According to PBEsol ΔSCF on r2SCAN+rVV10 geometries, a surface Ga atom (bonded to 3 O, and to O of the adsorbate; 0.1 Å below the adsorbate-free surface's top heavy atom; Ga-O 1.76 to 1.87 Å, Ga-adsorbate O 1.94 Å) beside reacted HCOOH (split into CHO2 (on Ga) and H (on O)) on pristine (010) facet of β-phase Ga2O3 (coverage 0.73 per nm²) (remark: its lab check passed, but had no case like this; the surface is metastable, as it has a lower form; its calibration, in a metal, may not carry over; other products may be lower) has a Ga 2p3/2 binding energy (referenced to the vacuum level of the adsorbate-free surface, calibrated to one measured line) of 1122.88 eV. At the DFT (r2SCAN) level, substitutional As on the F site (As_F) in trigonal yttrium oxyfluoride shows an unpaired-electron count n_unp at a net charge of +6 of 0.0.